At the r2SCAN on r2SCAN+rVV10 geometries level, a C atom (in C8H10O2Ru; bonded to O and Ru, and to 3 Mo of the surface; one of 2 alike) of reacted tricarbonyl(2,3-dimethylbutadiene)ruthenium (split into C8H10O2Ru (on Mo) and CO (on Mo)) on bare Mo(110) (coverage 0.89 per nm²) (remark: other products may be lower) shows an atoms-in-molecules (AIM) charge on C in the ground state of -0.09 e, a C Bader charge (core-hole state, incl. hole charge) of -0.64 e and a Bader electrons gained by the adsorbate upon core-hole creation (overestimates the charge transfer) of 1.05.
According to r2SCAN on r2SCAN+rVV10 geometries, a C atom (bonded to 2 H and 2 C) of intact adsorbed EtCOOH on non-crystalline Al₂O₃ carrying 7.2 OH per nm² of surface (coverage 0.90 per nm²) (remark: one small patch, and a learned potential made the glass; the surface is metastable, as it has a lower form) has an atoms-in-molecules (AIM) charge on C in the ground state of 0.06 e, a C Bader charge (core-hole state, incl. hole charge) of -1.07 e and a Bader electrons gained by the adsorbate upon core-hole creation (overestimates the charge transfer) of 0.08.
At the r2SCAN on r2SCAN+rVV10 geometries level, a C atom (in C2H6In; bonded to 3 H and In; one of 2 alike) of the adsorbed product of the step InMe3 → InMe2* + Me* on adsorbate-free Ru (0001) facet (coverage 0.99 per nm²) (remark: the product may have lower forms) shows an atoms-in-molecules (AIM) charge on C in the ground state of -0.41 e, a C Bader charge (core-hole state, incl. hole charge) of -1.22 e and a Bader electrons gained by the adsorbate upon core-hole creation (overestimates the charge transfer) of 0.61.
According to r2SCAN on r2SCAN+rVV10 geometries, a C atom (in C2H6HfO2; bonded to 3 H and O; 0.9 Å above the adsorbate-free surface's top heavy atom) of the adsorbed product of the step O-H* + O-Hf(OMe)3* → (O)2Hf(OMe)2* + MeOH (earlier: Hf(OMe)4 monomer binds at O-H and loses OMe as MeOH) on amorphous SiO2 with 4.1 OH per nm² (coverage 0.69 per nm²) (remark: one small patch, and a learned potential made the glass; the surface is metastable, as it has a lower form; the product may have lower forms) has an atoms-in-molecules (AIM) charge on C in the ground state of 0.61 e, a C Bader charge (core-hole state, incl. hole charge) of -0.54 e and a Bader electrons gained by the adsorbate upon core-hole creation (overestimates the charge transfer) of 0.12.
At the r2SCAN on r2SCAN+rVV10 geometries level, a C atom (bonded to 3 H and Al) of intact adsorbed AlMe3 on clean TiN(100) (coverage 0.86 per nm²) shows an atoms-in-molecules (AIM) charge on C in the ground state of -0.72 e.
At the r2SCAN on r2SCAN+rVV10 geometries level, a C atom (in CH; bonded to H, and to 3 Ir of the surface) of reacted CH2 (split into CH (on Ir) and H (on Ir)) on adsorbate-free Ir (111) facet (coverage 0.98 per nm²) (remark: other products may be lower) shows an atoms-in-molecules (AIM) charge on C in the ground state of -0.40 e, a C Bader charge (core-hole state, incl. hole charge) of -0.96 e and a Bader electrons gained by the adsorbate upon core-hole creation (overestimates the charge transfer) of 1.24.
According to r2SCAN on r2SCAN+rVV10 geometries, a C atom (in C6H10; bonded to 3 H and C; one of 2 alike) of reacted 3-hexyne (inserted into a surface Si-Si bond) on (OH + H)/Si(100)-(2×1) (one pair per dimer, all OH on one side of the row) (coverage 0.85 per nm²) (remark: other products may be lower) has an atoms-in-molecules (AIM) charge on C in the ground state of -0.05 e, a C Bader charge (core-hole state, incl. hole charge) of -1.09 e and a Bader electrons gained by the adsorbate upon core-hole creation (overestimates the charge transfer) of 0.19.
According to r2SCAN on r2SCAN+rVV10 geometries, a C atom (in C5HF6O2; bonded to H and 2 C) of reacted hexafluoroacetylacetone (enol) (split into C5HF6O2 (on Ti) and H (on O)) on bare anatase TiO2(101) (coverage 0.86 per nm²) (remark: other products may be lower) has an atoms-in-molecules (AIM) charge on C in the ground state of 0.01 e, a C Bader charge (core-hole state, incl. hole charge) of -1.23 e and a Bader electrons gained by the adsorbate upon core-hole creation (overestimates the charge transfer) of 0.18.
At the r2SCAN on r2SCAN+rVV10 geometries level, a C atom (bonded to 3 C) of intact adsorbed benzaldehyde on hydroxylated m-HfO₂(1̄11) with terminal and bridging OH coverages of 2.3 and 2.3 nm⁻² (coverage 0.76 per nm²) shows an atoms-in-molecules (AIM) charge on C in the ground state of -0.10 e, a C Bader charge (core-hole state, incl. hole charge) of -1.24 e and a Bader electrons gained by the adsorbate upon core-hole creation (overestimates the charge transfer) of 0.13.
According to r2SCAN on r2SCAN+rVV10 geometries, a C atom (in CO; bonded to O, and to 3 Cu of the surface) of the adsorbed product of the step Mo(CO)6 → Mo(CO)5* + CO* on adsorbate-free Cu (111) facet (coverage 1.14 per nm²) (remark: the product may have lower forms) has an atoms-in-molecules (AIM) charge on C in the ground state of 0.72 e, a C Bader charge (core-hole state, incl. hole charge) of 0.03 e and a Bader electrons gained by the adsorbate upon core-hole creation (overestimates the charge transfer) of 1.17.
According to r2SCAN on r2SCAN+rVV10 geometries, a C atom (bonded to O and N) of gaseous isocyanic acid (HNCO) (isolated molecule) has an atoms-in-molecules (AIM) charge on C in the ground state of 1.97 e and a C Bader charge (core-hole state, incl. hole charge) of 0.58 e.